Computed values

m-zirconium dioxide, germanium atom occupying a zirconium lattice site, charge -1, spin 1/2, about C1 symmetry, nucleus: O with 3 Zr at 2.10 to 2.17 Å, 2.57 Å from the atom with the most spin / DD-PBE0 on HSE06 geometries (remark: this charge is never the stable one) / ¹⁷O isotropic hyperfine coupling constant -55.6 MHz / electron–nuclear dipolar coupling constant T for ¹⁷O (A∥ = A_iso + 2T) -9.28 MHz / eQV_zz/h at the ¹⁷O nucleus 0.48 MHz / Voronoi spin population of the atom 0.071 electrons
α-quartz SiO2 (P3221), Hf on Si's site next to a vacancy of O, charge +1, spin 1/2, about C1 symmetry, nucleus: O with 2 Si at 1.60 to 1.62 Å, 3.84 Å from the atom with the most spin / DD-PBE0 on HSE06 geometries (remark: this charge is never the stable one) / ¹⁷O isotropic hyperfine coupling constant -2.71 MHz / electron–nuclear dipolar coupling constant T for ¹⁷O (A∥ = A_iso + 2T) -0.62 MHz / eQV_zz/h at the ¹⁷O nucleus -5.47 MHz / Voronoi spin population of the atom 0.003 electrons
monoclinic HfO2 (P21/c), Nb on Hf's site, charge -1, spin 1, about C1 symmetry, nucleus: O with 3 Hf at 2.11 to 2.21 Å and 1 Nb at 2.26 Å, 2.26 Å from the atom with the most spin / r²SCAN on HSE06 geometries (remark: in a test radical the isotropic part was over 25% off the all-electron value) / ¹⁷O isotropic hyperfine coupling constant -0.97 MHz / electron–nuclear dipolar coupling constant T for ¹⁷O (A∥ = A_iso + 2T) 0.85 MHz
beta-gallium(III) oxide (C2/m), interstitial oxygen complexed with a silicon atom occupying a gallium lattice site, charge 0, spin 1/2, on the Ga site with 4 O at a mean 1.84 Å, about C1 symmetry, nucleus: O with 1 Si at 1.76 Å, 2 Ga at 1.92 to 2.02 Å and 1 O at 2.01 Å, 2.01 Å from the atom with the most spin / DD-PBE0 on HSE06 geometries (remark: this charge is never the stable one) / ¹⁷O isotropic hyperfine coupling constant -59.4 MHz / electron–nuclear dipolar coupling constant T for ¹⁷O (A∥ = A_iso + 2T) -44.1 MHz / Voronoi spin population of the atom 0.243 electrons
wurtzite zinc(II) oxide (P6_3mc), vacant zinc site complexed with a copper atom occupying a zinc lattice site, charge +1, spin 2, about C1 symmetry, nucleus: O with 1 Cu at 1.94 Å and 3 Zn at 1.94 to 2.01 Å, 1.94 Å from the atom with the most spin / r²SCAN on HSE06 geometries (remark: the ground state is unsure; sensitive to the k-mesh; in a test radical the isotropic part was over 25% off the all-electron value) / ¹⁷O isotropic hyperfine coupling constant -4.83 MHz / electron–nuclear dipolar coupling constant T for ¹⁷O (A∥ = A_iso + 2T) 1.98 MHz
sapphire (aluminum oxide), vacant oxygen site complexed with a chlorine atom occupying an oxygen lattice site, charge 0, spin 1/2, about C1 symmetry, nucleus: O with 4 Al at 1.82 to 2.01 Å, 2.62 Å from the atom with the most spin / PBEsol on HSE06 geometries / ¹⁷O isotropic hyperfine coupling constant -67.6 MHz / electron–nuclear dipolar coupling constant T for ¹⁷O (A∥ = A_iso + 2T) -7.17 MHz / eQV_zz/h at the ¹⁷O nucleus 2.00 MHz / Voronoi spin population of the atom 0.057 electrons
monoclinic HZO (HfZrO4) (Pc), vacant oxygen site, polar orthorhombic phase, Hf and Zr in alternate (001) planes, charge -1, spin 1/2, on the O site with 2 Hf and 2 Zr at a mean 2.19 Å, about C1 symmetry, nucleus: O with 2 Hf at 2.04 to 2.12 Å and 1 Zr at 2.15 Å, 4.39 Å from the atom with the most spin / DD-PBE0 on HSE06 geometries / ¹⁷O isotropic hyperfine coupling constant -7.17 MHz / electron–nuclear dipolar coupling constant T for ¹⁷O (A∥ = A_iso + 2T) -2.03 MHz / eQV_zz/h at the ¹⁷O nucleus 1.38 MHz / Voronoi spin population of the atom 0.028 electrons
cubic magnesia (MgO) (Fm-3m), vacant oxygen site, charge +1, spin 1/2, about Oh symmetry, nucleus: O with 6 Mg at 2.08 to 2.14 Å, 2.08 Å from the atom with the most spin, mean of 12 alike / r²SCAN on HSE06 geometries (remark: in a test radical the isotropic part was over 25% off the all-electron value) / ¹⁷O isotropic hyperfine coupling constant -14.6 MHz / electron–nuclear dipolar coupling constant T for ¹⁷O (A∥ = A_iso + 2T) -3.26 MHz
wurtzite GaN (P63mc), interstitial O, charge -1, spin 1/2, about Cs symmetry, nucleus: O with 3 Ga at 1.80 to 2.11 Å, part of the defect, 2.1 Å from the atom with the most spin / DD-PBE0 on HSE06 geometries (remark: this charge is never the stable one) / ¹⁷O isotropic hyperfine coupling constant -80.4 MHz / electron–nuclear dipolar coupling constant T for ¹⁷O (A∥ = A_iso + 2T) -45.8 MHz / Voronoi spin population of the atom 0.270 electrons
α-quartz germania, oxygen divacancy, charge -1, spin 1/2, about C2 symmetry, nucleus: O with 2 Ge at 1.72 to 1.80 Å, 3.78 Å from the atom with the most spin, mean of 2 alike / DD-PBE0 on HSE06 geometries / ¹⁷O isotropic hyperfine coupling constant -48.0 MHz / electron–nuclear dipolar coupling constant T for ¹⁷O (A∥ = A_iso + 2T) -6.60 MHz / eQV_zz/h at the ¹⁷O nucleus -7.41 MHz / Voronoi spin population of the atom 0.042 electrons
rutile titania, gallium atom occupying a titanium lattice site, charge 0, spin 1/2, about C1 symmetry, nucleus: O with 3 Ti at 1.93 to 2.02 Å, 2.75 Å from the atom with the most spin, mean of 2 alike / PBEsol on HSE06 geometries / ¹⁷O isotropic hyperfine coupling constant -3.69 MHz / electron–nuclear dipolar coupling constant T for ¹⁷O (A∥ = A_iso + 2T) -6.21 MHz / eQV_zz/h at the ¹⁷O nucleus 0.93 MHz / Voronoi spin population of the atom 0.039 electrons
bixbyite In2O3 (Ia-3), Mg on In's site next to a vacancy of In, charge -1, spin 1/2, on the In site with 6 O at a mean 2.18 Å and the In site with 6 O at a mean 2.19 Å, about C1 symmetry, nucleus: O with 1 O at 1.31 Å and 2 In at 2.42 to 2.49 Å, 1.31 Å from the atom with the most spin / r²SCAN on HSE06 geometries (remark: in a test radical the isotropic part was over 25% off the all-electron value) / ¹⁷O isotropic hyperfine coupling constant -66.7 MHz / electron–nuclear dipolar coupling constant T for ¹⁷O (A∥ = A_iso + 2T) -77.0 MHz
monoclinic IGZO (InGaZnO4) (P2/m), zinc-on-gallium antisite complexed with a magnesium atom occupying a zinc lattice site, Ga and Zn ordered in rows, charge 0, spin 1/2, about C1 symmetry, nucleus: O with 3 Zn at 1.98 to 1.99 Å and 1 Ga at 2.00 Å, 2.63 Å from the atom with the most spin / DD-PBE0 on HSE06 geometries / ¹⁷O isotropic hyperfine coupling constant -8.91 MHz / electron–nuclear dipolar coupling constant T for ¹⁷O (A∥ = A_iso + 2T) -13.1 MHz / eQV_zz/h at the ¹⁷O nucleus -1.86 MHz / Voronoi spin population of the atom 0.074 electrons